First-principles data

| formula | symmetry | case | theory | remark | result |
|---|---|---|---|---|---|
| Nb2AsP | Imm2 | - | PET-OMat-S (machine-learned potential) | without LO-TO splitting | highest-frequency Γ mode without LO–TO splitting 359 cm^-1 |
| ordered Hf0.5Ti0.5Si2 | Pmma | - | DFT (PBEsol) | - | bulk modulus B_0 140 GPa |
| HfIrCoIn | F-43m | - | PET-OMat-S (machine-learned potential) | - | volume 16.5 Å3/atom |
| stannite Cu2CdSnTe4 | - | Mg_Cu, 1 out of 8 | DFT-LDA | - | ΔE_sub -1.33 eV |
| TaV2(10-10) surface | P63/mmc | slab thickness = 8.7 Å | r2SCAN meta-GGA | - | specific surface energy 2.97 J m⁻² |
| Mg3Cd2BeS3Te3 | Cm | - | rSCAN | doubtful: it includes the strain energy of another functional's geometry | formation energy from the elements -0.97 eV/atom |
| Mg5Ni | P-62m | neutral V_Mg (next to 9 Mg and 3 Ni), 36-atom simulation cell, Ni-rich chemical potentials | MACE-MPA-0 (machine-learned potential) | - | formation energy 0.82 eV |
| NiBiO4 | I41md | - | HISS | - | highest spin moment of any atom 1.071 μ_B |
| Ti3Pd5 | P4/mmm | In_Ti (next to 10 Pd and 4 Ti), 1 out of 12 | DFT (PBEsol) | - | density of states N(E) averaged over approximately E_F ± 0.4 eV 0.794 states/eV per atom |
| NiS6F2 | C2/m | - | rVV10 | not the ground state; doubtful | effective mass of electrons 3.27 m0 |
| Ni2AuInSb | P3m1 | neutral Sb vacancy, 45-atom cell | BLYP | - | density of states N(E) averaged over approximately E_F ± 0.4 eV 0.504 states/eV per atom |
| YIr2GaSi | P4/nmm | - | DFT (PBEsol) | - | frequency of the lowest Γ-point optical mode (negative values denote imaginary frequencies) 57.95 cm^-1 |
| MgS(10-10) surface | P63mc | slab thickness = 10.4 Å | HSE06@PBE | - | EA 3.54 eV |
| SnGe2 | I41/amd | (001) surface, 9.0 Å film, hydrogen-capped | HISS | doubtful: this k-mesh is coarse for a metal | ionization energy 5.10 eV |
| TlGeI3 | Pnma | neutral V_Tl, 40-atom supercell, referenced to the pure elements | MACE-MPA-0 (machine-learned potential) | - | formation energy 1.04 eV |
| ordered Mg0.25Hg0.75Se | P-43m | Bi_Se, 1 out of 16 | vdW-DF3-opt2 | doubtful: it includes the strain energy of another functional's geometry | ΔE_sub 1.81 eV |
| LiAg3Cl4(100) surface | I-42m | slab thickness = 14.5 Å | WC | - | EA 5.20 eV |
| Ba3TiSn2O9 | P-3m1 | Lu substituting for Ba (site 1 of 2), 1 in 6 | r2SCAN meta-GGA | - | lattice parameter a 5.789 Å; unit-cell parameter c 7.076 Å; ⟨d_NN⟩ (dopant site, 12-fold coordination) 2.783 Å; relative change in volume per atom 0.018 % |
| CsCl-type RuSi | - | Rh_Si, 1 out of 16 | PBEsol+DMFT | - | largest long-lived d-shell local moment in the paramagnetic state 0.148 μ_B; maximum short-time (τ = 0) d-shell moment 1.418 μ_B |
| Mg2NiO4 | Imma | Cu substituting for Ni, 1 in 4 | r²SCAN+rVV10 | - | total magnetization of the cell 1.003 μ_B; highest spin moment of any atom 0.487 μ_B |
| YbBi2O4Br | P4/mmm | neutral V_O, 32 atoms per supercell | mTASK | - | density of states N(E) averaged over approximately E_F ± 0.4 eV 0.316 states/eV per atom |
| Au5Sb3 | Pmm2 | neutral V_Sb (site 1 of 3), 32 atoms per supercell | r2SCAN meta-GGA | - | density of states N(E) averaged over approximately E_F ± 0.4 eV 0.377 states/eV per atom |
| Ba2GaSi3 | Fmmm | neutral V_Ga, 24-atom supercell, referenced to the pure elements | HSE06 hybrid DFT | doubtful: it includes the strain energy of another functional's geometry | formation energy 0.74 eV |
| Au4In3Sb | I4/mmm | neutral Au_Sb, 32-atom supercell, referenced to the pure elements | r²SCAN+SOC | doubtful: it includes the strain energy of another functional's geometry | formation energy 0.58 eV |
| In3P2As(100) surface | C2 | slab thickness = 18.9 Å | HSEsol | - | calculated bandgap energy 1.42 eV |
| Ti2MoAu | P4/mmm | (110) surface, 4.5 Å film | r2SCAN meta-GGA | - | mean nearest-neighbor separation 2.558 Å; distance between the top and bottom atomic planes of the slab 2.134 Å; separation of the closest pair of atoms 2.500 Å |
| CoNiCu2 | P-6m2 | (11-20) surface, 4.9 Å film | HSE06 hybrid DFT | - | work function φ 4.23 eV |
| Sc2RuNi | Fm-3m | neutral V_Ni, 32 atoms per supercell | WC | - | density of states N(E) averaged over approximately E_F ± 0.4 eV 0.494 states/eV per atom |
| GaAl2BN4(100) surface | I-4 | slab thickness = 10.6 Å | WC | doubtful: a missing or small moment may come from starting with too little spin, or none | EA 5.82 eV |
| BaLa2Zn3(101) surface | P4/mmm | slab thickness = 14.3 Å | AM05 | - | work function φ 1.54 eV |
| Cs3Li3As2 | R-3m | Te substituting for As, 1 in 8 | DFT (PBEsol) | - | lattice parameter a 6.435 Å; unit-cell parameter c 22.44 Å; ⟨d_NN⟩ (dopant site, 3-fold coordination) 2.661 Å; relative change in volume per atom 2.368 % |
| stannite-type Ag2ZnSnS4 | - | - | MS-PBEl | - | formation energy from the elements -0.30 eV/atom |